DFT results

Task: estimate the PET-OMAD-S (machine-learned potential) result for the Cd-Ag compound CdAg$_3$ (space group Cmcm).
Answer: energy relative to the Pm$\bar{3}$m phase 11.62 meV per atom

Task: estimate the HSE result for KTaO$_3$ (potassium tantalum oxide) (space group Pm$\bar{3}$m) (initial space group P4mm).
Answer: energy relative to the Pm$\bar{3}$m phase 0.02 meV per atom, polycrystalline Poisson's ratio ν (Hill average) 0.235, polycrystalline longitudinal sound velocity 7.523 km s⁻¹, isotropic aggregate V$_S$ 4.430 km s⁻¹ and Debye temperature from elastic wave velocities 626.8 K
As measured, it has a Poisson's ratio of 0.27 and a Debye temperature of 311 K (single crystal).

Task: estimate the rSCAN result for NbAl3 (space group Pmm2) (remark: doubtful: it includes the strain energy of another functional's geometry).
Answer: energy relative to the Pm$\bar{3}$m phase 45.35 meV per atom